Calculated properties

Ga3V4Sc2N3 (space group C2/c, no. 15) / r2SCAN / volume: 12.7 Å^3/atom
KNpAs2O8 (space group C2/m, no. 12) / r2SCAN+U / volume: 17.2 Å^3/atom